Simulation summary

| formula | system | functional | remark | energy relative to the polar Pca21 film [meV per formula unit] |
|---|---|---|---|---|
| monoclinic (P21/c) HfO2 with Y on 6.25% of the cation sites and compensating vacancies on 1.56% of the O sites | clamped to the polar phase's (001) plane at +1% biaxial strain, in its own lowest orientation, one quasi-random Hf30Y2O63 cell | r²SCAN | not checked against measurements | -44.7 |
| antipolar orthorhombic (Pbca) Hf0.5Zr0.5O2 doped with 6.25 cat.% Ba, charge-compensated by oxygen vacancies on 3.12% of the O sites | on a (111) polar-phase template at 0% epitaxial strain, in its own energetically favored orientation, one Hf15Zr15Ba2O62 quasirandom configuration | GGA-PBEsol | not checked against measurements | -21.9 |
| antipolar orthorhombic (Pbca) HfO2 with Ca on 6.25% of the cation sites and compensating vacancies on 3.12% of the O sites | clamped to the polar phase's (111) plane at 0% biaxial strain, in its own lowest orientation, one quasi-random Hf30Ca2O62 cell | HSE06 on r²SCAN+rVV10 geometries | not checked against measurements | -15.0 |
| oxygen-deficient ferroelectric o-phase ZrO2 (Pca2_1), uncompensated, O-site vacancy fraction 3.12% | Zr32O62 supercell in its lowest-energy orientation, clamped to the -2% biaxially strained (001) plane of the polar phase | r²SCAN+rVV10 | not checked against measurements | -19.8 |
| Y/Ta-codoped HfO2 in the antipolar Pbca phase, 6.25 cation% Y and 6.25 cation% Ta | on a (001) polar-phase template at -2% epitaxial strain, in its own energetically favored orientation, one Hf28Y2Ta2O64 quasirandom configuration | r²SCAN | not checked against measurements | -43.7 |
| Ti-doped polar orthorhombic HfO2 (Pca2₁) with Ti on 6.25% of cation sites | on a (001) polar-phase template at +1% epitaxial strain, in its own energetically favored orientation, one Hf30Ti2O64 quasirandom configuration | r²SCAN | not checked against measurements | -4.8 |
| monoclinic Hf0.5Zr0.5O2, space group P21/c, doped with gadolinium (12.5% of cation sites) and containing 3.12% compensating oxygen vacancies | on a (001) polar-phase template at 0% epitaxial strain, in its own energetically favored orientation, one Hf14Zr14Gd4O62 quasirandom configuration | r²SCAN+rVV10 | not checked against measurements | -5.5 |
| monoclinic (P21/c) Hf0.5Zr0.5O2 with Ca on 6.25% of the cation sites and compensating vacancies on 3.12% of the O sites | clamped to the polar phase's (111) plane at +2% biaxial strain, in its own lowest orientation, one quasi-random Hf15Zr15Ca2O62 cell | r²SCAN | not checked against measurements | -6.7 |
| Sr-doped polar orthorhombic HfO2 (Pca2₁) with Sr on 6.25% of cation sites and charge-compensating vacancies on 3.12% of O sites | on a (001) polar-phase template at -2% epitaxial strain, in its own energetically favored orientation, one Hf30Sr2O62 quasirandom configuration | GGA-PBEsol | not checked against measurements | -23.0 |
| monoclinic Hf0.5Zr0.5O2, space group P21/c, with Ti substituted on 12.5% of the cation sublattice | on a (111) polar-phase template at +2% epitaxial strain, in its own energetically favored orientation, one Hf14Zr14Ti4O64 quasirandom configuration | HSE06 on r²SCAN+rVV10 geometries | not checked against measurements | -0.8 |
| ZrO2 in the centrosymmetric, antipolar orthorhombic Pbca structure | +3% biaxial strain relative to the polar phase's (011) plane, lowest-energy orientation for this phase | DFT-LDA | not checked against measurements | 1.2 |
| ZrO2 in the antipolar Pbca structure with a cation-site Ce doping level of 6.25% | on a (001) polar-phase template at +2% epitaxial strain, in its own energetically favored orientation, one Zr30Ce2O64 quasirandom configuration | HSE06 on r²SCAN+rVV10 geometries | not checked against measurements | -3.7 |
| t-HfO2:Y (P42/nmc) with 12.5% Y on the cation sublattice and 3.12% charge-compensating V_O on the O sublattice | on a (001) polar-phase template at +2% epitaxial strain, in its own energetically favored orientation, one Hf28Y4O62 quasirandom configuration | r²SCAN+rVV10 | this method missed its lab check; the tetragonal cell is distorted, and is tetragonal only on average | 2.3 |
| tetragonal Hf0.5Zr0.5O2 (P42/nmc) | on a (101) polar-phase template at +3% epitaxial strain, in its own energetically favored orientation, one Hf16Zr16O64 quasirandom configuration | HSE06 on r²SCAN+rVV10 geometries | the same calculation in r2SCAN+rVV10 missed its lab check; the tetragonal cell is distorted, and is tetragonal only on average | 11.5 |
| tetragonal-phase Hf0.5Zr0.5O2 (P42/nmc) with substitutional nitrogen on 3.12% of the anion sublattice and 1.56% of oxygen sites left empty as compensating vacancies | on a (111) polar-phase template at 0% epitaxial strain, in its own energetically favored orientation, one Hf16Zr16O61N2 quasirandom configuration | GGA-PBEsol | the same calculation in r2SCAN+rVV10 missed its lab check | 28.9 |
| t-Hf0.5Zr0.5O2:Ba (P42/nmc) with 3.12% Ba on the cation sublattice and 1.56% charge-compensating V_O on the O sublattice | on a (111) polar-phase template at -2% epitaxial strain, in its own energetically favored orientation, one Zr16Hf15BaO63 quasirandom configuration | DFT-LDA | the same calculation in r2SCAN+rVV10 missed its lab check; the tetragonal cell is distorted, and is tetragonal only on average | 5.4 |
| t-ZrO2:In (P42/nmc) with 6.25% In on the cation sublattice and 1.56% charge-compensating V_O on the O sublattice | on a (111) polar-phase template at -2% epitaxial strain, in its own energetically favored orientation, one Zr30In2O63 quasirandom configuration | r²SCAN+rVV10 | this method missed its lab check | -9.4 |
| antipolar orthorhombic (Pbca) Hf0.5Zr0.5O2 doped with 3.12 cat.% Zn, charge-compensated by oxygen vacancies on 1.56% of the O sites | on a (111) polar-phase template at +2% epitaxial strain, in its own energetically favored orientation, one Zr16Hf15ZnO63 quasirandom configuration | HSE06 on r²SCAN+rVV10 geometries | not checked against measurements | 7.3 |
| HfO2 in the antipolar Pbca structure with a cation-site Ce doping level of 12.5% | on a (111) polar-phase template at 0% epitaxial strain, in its own energetically favored orientation, one Hf28Ce4O64 quasirandom configuration | r²SCAN | not checked against measurements | -4.4 |
| tetragonal (P42/nmc) ZrO2 with Er on 6.25% of the cation sites and compensating vacancies on 1.56% of the O sites | clamped to the polar phase's (001) plane at -2% biaxial strain, in its own lowest orientation, one quasi-random Zr30Er2O63 cell | HSE06 on r²SCAN+rVV10 geometries | the same calculation in r2SCAN+rVV10 missed its lab check | -7.1 |
| antipolar orthorhombic (Pbca) Hf0.5Zr0.5O2 doped with 3.12 cat.% Sr, charge-compensated by oxygen vacancies on 1.56% of the O sites | on a (111) polar-phase template at -1% epitaxial strain, in its own energetically favored orientation, one Zr16Hf15SrO63 quasirandom configuration | r²SCAN | not checked against measurements | -17.1 |
| Nd-doped polar orthorhombic HfO2 (Pca2₁) with Nd on 6.25% of cation sites and charge-compensating vacancies on 1.56% of O sites | on a (111) polar-phase template at -2% epitaxial strain, in its own energetically favored orientation, one Hf30Nd2O63 quasirandom configuration | DFT-LDA | not checked against measurements | -0.9 |
| monoclinic HfO2, space group P21/c, doped with lanthanum (6.25% of cation sites) and containing 1.56% compensating oxygen vacancies | on a (001) polar-phase template at +2% epitaxial strain, in its own energetically favored orientation, one Hf30La2O63 quasirandom configuration | DFT-LDA | not checked against measurements | -47.9 |
| Ce-doped polar orthorhombic ZrO2 (Pca2₁) with Ce on 12.5% of cation sites | on a (111) polar-phase template at 0% epitaxial strain, in its own energetically favored orientation, one Zr28Ce4O64 quasirandom configuration | GGA-PBEsol | not checked against measurements | 0.0 |